First-principles data

With GFN1-xTB (tight binding), we obtain for ordered Ge0.5Sn0.5Si2N4 (space group P1, No. 1) (under uniaxial strain of +2.4% in the [100] direction, other dimensions fixed) a computed smallest direct gap of 2.330 eV.
With HSE06@PBE, we obtain for Al7YN8 (space group P3m1, No. 156) a computed smallest direct gap of 3.946 eV.
With DFT (PBEsol), we obtain for HfZr3O8 (space group Pmm2) (+1% uniaxial strain along [010]) a computed smallest direct gap of 4.126 eV.
With hybrid DFT (HSE06), we obtain for In2AsAlN4 (space group I-4, No. 82) a computed smallest direct gap of 1.241 eV.